First-principles data

TeS₂ (tellurium disulfide) (space group P4₁2₁2) / HISS+SOC / calculated minimum direct energy gap 2.056 eV
CdHgZn2S4 (space group Cm) / HSE / calculated minimum direct energy gap 2.030 eV